Crystal  Space group  Functional  Calculated VBM–CBM gap [eV]
ordered Cd0.2Zn0.8O  I-4  DFT-r2SCAN  0.78